DFT results

Q: What does r2SCAN ΔSCF on r2SCAN+rVV10 geometries give for a surface Si atom (bonded to 3 Si, and to Si of the adsorbate; 0.4 Å below the adsorbate-free surface's top heavy atom) beside reacted SiH2(NEt2)2 (split into C4H12NSi (on Si) and C4H10N (on Si)) on unpassivated silicon (100) in the p(2×2) tilted-dimer structure (adsorbate coverage of 0.42 per nm²) (remark: its lab check passed, but had no case like this; other products may be lower)?
A: The binding energy E_b of the silicon 2p3/2 level with respect to the vacuum level of the surface without adsorbates (calibrated to one measured line) is 104.36 eV, the ΔE_B(Si 2p3/2) relative to the substrate line is 0.12 eV, the Si 2p3/2 initial-state shift vs. the substrate line is 0.01 eV and the relaxation contribution to the Si 2p3/2 chemical shift with respect to the substrate peak is 0.11 eV.

Q: What does PBEsol ΔSCF on r2SCAN+rVV10 geometries give for a surface Si atom (bonded to 3 N, and to C of the adsorbate; 0.3 Å below the adsorbate-free surface's top heavy atom) beside reacted hexafluoroacetylacetone (enol) (split into C5HF6O2 (on N and Si) and H (on N)) on bare (0001)-oriented β-Si3N4 surface (adsorbate coverage of 0.67 per nm²) (remark: its lab check passed, but had no case like this; the surface is metastable, as it has a lower form; other products may be lower)?
A: The binding energy E_b of the silicon 2p3/2 level with respect to the vacuum level of the surface without adsorbates (calibrated to one measured line) is 107.06 eV and the ΔE_B(Si 2p3/2) relative to the substrate line is 0.34 eV.